DFT results

interstitial O near the SiO2/4H-SiC interfaces on both polar faces (model 3), 0.7 Å into the amorphous SiO2 from interface 1, the Si face, (0001), of 4H-SiC against SiO2, bonded to 1 C + 1 Si at charge +2, bonded to 2 Si at charge -2 | HSE06 (remark: one site in one model; a metastable level; this method missed its lab check) | vertical level above valence band of 4H-SiC (charge +2 to +1): 1.74 eV | relaxation energy after the vertical transition (charge +2 to +1): 1.12 eV | mass-weighted displacement ΔQ between the charge states (+2/+1): 2.7 amu^½ Å